Calculated properties

Pt(PF3)4 adsorbed on silanol-terminated α-cristobalite SiO2(101), 4.9 single (non-geminal) silanols per nm², molecular adsorbate, areal density 0.61 nm⁻² by HSE06-D3//r2SCAN+rVV10 (remark: the same calculation in r2SCAN+rVV10 missed its lab check) -> adsorption energy, negative when adsorption is favourable -0.72 eV
trisilylamine adsorbed on Si(100)-(2×1), with one OH and one H on each dimer, and every OH on the same side of the row, molecular adsorbate, areal density 0.85 nm⁻² by HSE06-D3//r2SCAN+rVV10 (remark: not checked against measurements) -> adsorption energy, negative when adsorption is favourable -0.72 eV